Cd2Hg2SSe2Te in Amm2 by PET-OMat-S (machine-learned potential) => cell volume per atom 31 Å³ per atom